Crystal	Symmetry	Case	Method	Remark	Highest optical phonon frequency at Γ [cm-1]
Mg8SeSTe6	Pm	-	hybrid DFT (HSE06)	without LO-TO splitting	313
NbCoGa2	P4/mmm	uniaxial strain ε = -2% along [100]	MACE-MPA-0 (machine-learned potential)	without LO-TO splitting	230